Rb4Li6Mg5H7F13 (Pmmm, #47) by r²SCAN+rVV10 => formation energy -2.37 eV/atom
Gd2W3O12 (Ia-3d, #230) by HSE => calculated band gap 6.12 eV
Ag4CuI5 (P4/n, #85) by r²SCAN+rVV10 => net magnetic moment μ 0.00 μB per atom
BeS (P63mc) by r²SCAN => atomic volume 14.4 Å³/atom
Pd2CuBe3 (P4/mmm) by r²SCAN, from the Fermi surface => direction-averaged plasma frequency 7.28 eV
Bi5V3O15 (P1, #1) by r²SCAN+U => net magnetic moment μ 0.00 μB per atom
Cu4Mn13Al11Te32 (P3m1, #156) by r²SCAN+rVV10 => compression modulus 38 GPa
InP10N17 (Cm, #8) by HSE => calculated min. direct gap 3.81 eV, density ρ 3.15 g/cc, energy relative to the most stable decomposition products 39 meV/atom
C10H17 (P-1), (-111) surface by r²SCAN+rVV10 => ionization potential (IP) 4.98 eV
ZnGaBO4(0001) surface (R3, #146) by r²SCAN => surface energy 1.18 J m⁻²
Ag2ZnGeTe4 (I-4, #82), temperature: 300, bands: hse06, carriers: electrons, doping: 19 by strained cells' levels (r²SCAN, without spin-orbit coupling) => deformation potential constant E1 for electrons 4.4 eV
PdBi2 (Fm-3m, #225) by r²SCAN+rVV10 => density ρ 11.22 g/cc, energy relative to the most stable decomposition products -18 meV/atom, cohesive energy per atom 3.40 eV/atom, D(EF) 0.34 per eV per atom; vs measured: PdBi2 (froodite, C2/m): density = 11.5 g/cm³ (synthetic, measured)
SrV2O6 (Pnma) by DEVSIM, from AMSET on HSE06's bands => nFET on-current Ion 31 μA/μm
TcAlGe (P4/mmm), (110) surface by r²SCAN => surface energy 1.76 J m⁻²
Ga4SnTe9 (P4, #75), temperature: 600, bands: hse06, carriers: electrons, doping: 19 by r²SCAN's bands fitted to HSE06's (with spin-orbit coupling) => HSE06+SOC band gap of the bands used 1.22 eV
GaAl2Sb3 (I-4m2, #119), temperature: 300 by Boltzmann equation in r²SCAN+rVV10 => r²SCAN+rVV10 κl,avg at T = 300 K 37.9 W/m-K, lowest directional κL at 300 K (r2SCAN, phonon BTE) 31.46 W/m-K, ratio of κL in the most conductive direction to that in the least conductive at 300 K (Boltzmann transport, r²SCAN) 1.31, average frequency-normalised phonon linewidth at 300 K (Boltzmann transport, r2SCAN) 0.37 %, coherence fraction κC/(κP + κC) at 300 K from r2SCAN BTE calculations 0.15 %
KYF4 (P4/mmm, #123), temperature: 300, mass of: K, mass: 6.9 by Boltzmann equation in the hybrid HSE06, with K's mass set to 6.9 => relative coherence contribution to the lattice thermal conductivity at 300 K (BTE, HSE06, mass of one element modified) 7.00 %, proportion of heat-carrying phonon scattering due to 4-phonon interactions at 300 K (Peierls-Boltzmann equation, HSE06 hybrid functional, one element assigned a different mass) 7.0 %, MFP above which phonons carry half of the heat at 300 K (HSE06 Boltzmann transport, mass of one element altered) 10.6 nm, κL along a at 300 K (HSE06 BTE, one element's mass changed) 6.30 W/m-K, κph,b (300 K, HSE06 BTE, modified mass for one atomic species) 6.30 W/m-K, κ_lat,c (300 K, BTE, HSE06, mass substitution on one element) 2.47 W/m-K
Zr2CoNiGeSb (P2_1/m, #11) by r²SCAN => density ρ 8.17 g/cc, energy relative to the most stable decomposition products 121 meV/atom, cohesive energy per atom 5.22 eV/atom, D(EF) 0.44 per eV per atom
Zn4Si8O17(BO3)2 (P1) by r²SCAN => density ρ 2.89 g/cc, energy relative to the most stable decomposition products 51 meV/atom, cohesive energy per atom 5.90 eV/atom
Na2Mg2Al(PO4)3 (Ibca, #73) by r²SCAN => calculated min. direct gap 5.90 eV
Ti2B2N (R-3m, #166), spin-orbit: if heavy by phonons alone in r²SCAN, at 300 K => intrinsic (phonon-limited) resistivity ρe-ph at T = 300 K (r²SCAN plus SOC correction, if any) 17.07 μΩ-cm, r2SCAN electron mean free path at 300 K, including any spin-orbit correction 6.0 nm
Ac2Nb2O7 (Fd-3m, #227) by r²SCAN => net magnetic moment μ 0.18 μB per atom
HfAs2O7 (P21/c) by HSE => calculated band gap 6.22 eV
PbSe3 (P-42_1m, #113) by HSE06 with spin-orbit coupling where it matters, over all directions => me* 0.16 m0